With r2SCAN meta-GGA, we obtain for intermetallic TaMn$_{4}$Ru [F$\bar{4}$3m, No. 216] a volume-normalized absorption cross section of a small nanosphere in water (400–700 nm) of 9.0 μm²/μm³ and a volume-normalized absorption cross section of a small nanosphere in water (700–1350 nm) of 2.9 μm²/μm³.